First-principles data

Crystal; Space group; Functional; Remark; Formation energy [eV/atom]
ordered Mo0.25W0.75Pt; Fmm2; RPA@r2SCAN; -; -0.29
ordered Cd0.25Hg0.75Sn0.5Si0.5P2; C2; PBEsol; -; -0.02
SrBiO3; R-3; OFR2; doubtful: it includes the strain energy of another functional's geometry; -1.89
ordered In2Te0.5S0.5; C2/m; PBEsol; -; -0.22
Y4CSn2; I4/mmm; HSE06; doubtful: it includes the strain energy of another functional's geometry; -0.85
Y3GeTe2; P-3m1; PET-OMAD-S (machine-learned potential); -; -1.33
InAlSe3; Cmc21; r2SCAN+D3(BJ); -; -0.84
Nb3WMo4; P4/mmm; PET-OMat-S (machine-learned potential); -; -0.09
Pd2Cu7; P-31m; MACE-MPA-0 (machine-learned potential); -; -0.05
Ca4IrCu; C2/c; r2SCAN+D3(BJ)-ATM+SOC; doubtful: it includes the strain energy of another functional's geometry; -0.20
CaAuGa; Imm2; rMS-RPBEl; doubtful: it includes the strain energy of another functional's geometry; -0.73
HfZrNb2Si2; I4mm; vdW-DF3-opt1; doubtful: it includes the strain energy of another functional's geometry; -0.73
ordered HfTaSeTe0.5S2.5; Cm; r2SCAN+rVV10; -; -1.32
VMo2CrN4; P-6m2; r2SCAN+rVV10; -; -0.77
HfTaFe2Ga10; I4/mmm; r2SCAN; -; -0.16
ZnVO3; P-1; HSE06; -; -2.13